Simulation summary

Q: What does r2SCAN give for zircon-type PrVO₄?
A: The rms displacement along one axis (O, 0 K) is 6.2 pm, the rms displacement along one axis (O, 300 K) is 10.2 pm, the rms displacement along one axis (V, 0 K) is 3.8 pm, the rms displacement along one axis (V, 300 K) is 7.3 pm, the rms displacement along one axis (Pr, 0 K) is 3.2 pm and the rms displacement along one axis (Pr, 300 K) is 7.2 pm.